Simulation summary

With r²SCAN, we obtain for trigonal In2Mg2BaN4 [P-3m1] a net magnetic moment μ of 0.00 μB/atom.
With r²SCAN, we obtain for cubic Ru3TaB [Pm-3m] a net magnetic moment μ of 0.00 μB/atom.
With r²SCAN, we obtain for hexagonal Hf5BAs3 [P63/mcm] a net magnetic moment μ of 0.00 μB/atom.
With r2SCAN+rVV10, we obtain for GaAl3O6 [I41/amd] a net magnetic moment μ of 0.00 μB/atom.
With r²SCAN, we obtain for Sr2Lu2O5 [P21/m] a net magnetic moment μ of 0.00 μB/atom.
With r²SCAN, we obtain for monoclinic MnNi2CuNa4F12 [Cc] a net magnetic moment μ of 0.00 μB/atom.
Calculations on LaTiN2 [P4/nmm] with r²SCAN yield a net magnetic moment μ of 0.00 μB/atom.
Calculations on NiCoScF7 [C2/m] with r2SCAN+U yield a net magnetic moment μ of 0.00 μB/atom.
With r²SCAN, we obtain for monoclinic Ba5C2F2 [Cm] a net magnetic moment μ of 0.05 μB/atom.
Calculations on orthorhombic Ga2InLaO6 [Pnma] with r²SCAN yield a net magnetic moment μ of 0.00 μB/atom.
With r²SCAN, we obtain for hexagonal CoGd [P63/mmc] a net magnetic moment μ of 3.30 μB/atom.
With r²SCAN, we obtain for trigonal Sc4BBi2 [P-3m1] a net magnetic moment μ of 0.00 μB/atom.